* pristine monoclinic HfO$_{2}$(001), N atom (in H7NSi3; bonded to 3 Si) of reacted trisilylamine (split into H8NSi3 (on Hf and O) and H (on Hf)), adsorbed at an areal density of 0.95/nm²: r2SCAN ΔSCF on r2SCAN+rVV10 geometries (remark: not checked against measurements; the surface is metastable, as it has a lower form; other products may be lower) E$_{B}$(N 1s) − E$_{B}$(N 1s of N bonded to 3 Si in gas-phase SiH$_{3}$(NSi$_{2}$H$_{6}$)) -0.80 eV, N 1s binding-energy shift excluding final-state relaxation, relative to N coordinated to 3 Si in gaseous SiH$_{3}$(NSi$_{2}$H$_{6}$) 0.57 eV, final-state relaxation contribution to the N 1s chemical shift from nitrogen bonded to 3 silicon atoms in the free SiH$_{3}$(NSi$_{2}$H$_{6}$) molecule -1.37 eV